InAl3AsSb3 in Cm
functional: QSGW
calculated minimum direct band gap: 1.400 eV

BeZnGe2As4 in I-4, no. 82, +6.75% shear, axes [100] and [001]
functional: HSE06
calculated minimum direct band gap: 1.177 eV
E_strained − E_unstrained: 19.06 meV/atom
tangential stress: 4.269 GPa

Ga6P3As2Sb in P3m1, no. 156
functional: SCAN0
calculated minimum direct band gap: 1.129 eV

K2SnCl2I4 in C2/m, no. 12
functional: evGW@r2SCAN
calculated minimum direct band gap: 3.146 eV

WMo3S8 in P-6m2, no. 187
functional: HISS
calculated minimum direct band gap: 1.931 eV

Rb2AuCuSe2 in C2/m, no. 12, under uniaxial strain of -2% in the [001] direction
functional: r2SCAN
calculated minimum direct band gap: 1.690 eV

wurtzite-kesterite Ag2ZnSiS4, ε_biax = -1.5% in the (010) plane
functional: DD-r2SCANH+SOC
calculated minimum direct band gap: 3.579 eV
measured: unstrained Ag2ZnSiS4 (monoclinic, Pc): band gap = 3.28 eV (direct)

MgZnS2 in P3m1
functional: B3LYP
calculated minimum direct band gap: 3.937 eV